Calculated properties

| formula | method | remark | reaction energy with each species adsorbed separately [eV] |
|---|---|---|---|
| reaction Ti(N(CH3)2)Cl* → Ti(N(CH3)2)* + Cl* on Al-terminated Al3Ti(110) | r²SCAN+rVV10//rev-vdW-DF2 | this method puts whole depositions too far uphill; may include the slab's own magnetism; the program warned about an electronic state | 0.92 |
| reaction Hf(N(CH3)2)2(NH3)* → Hf(N(CH3)2)2(NH2)* + H* on Hf/N-terminated HfN(100) | RPBE//rev-vdW-DF2 | this method puts whole depositions too far uphill; the program warned about an electronic state | -0.69 |